{"compound": "α-MgCl2", "system": "biaxially strained by +2.4% in the (0001) plane", "method": "MACE-MPA-0+D3(BJ) (machine-learned potential)", "E(ε) − E(0) [meV atom⁻¹]": 7.092, "average in-plane stress (σ_xx + σ_yy)/2 (tensile > 0) [GPa]": 2.055}
{"compound": "Al4Se3S", "space_group": "P3m1", "system": "-3% biaxial strain in the (0001) plane", "method": "PBE+D3(BJ)", "lattice parameter a [angstrom]": 3.574, "c-axis lattice parameter [angstrom]": 16.36, "crystal density [g/cm3]": 3.458, "average nearest-neighbor distance ⟨d_NN⟩ [angstrom]": 2.388, "smallest first-neighbour distance of sulfur [angstrom]": 2.318, "longest S bond length in the first coordination shell [angstrom]": 2.318}
{"compound": "SnTiCd2O6", "space_group": "No. 146", "system": "biaxially strained by +2% in the (0001) plane", "method": "DFT-HSE06", "calculated E_g^dir [eV]": 3.741}
{"compound": "MoZrP", "space_group": "No. 189", "system": "biaxially strained by +0.8% in the (0001) plane", "method": "DFT-PBEsol", "strain component in the direction normal to (0001) [%]": -0.607}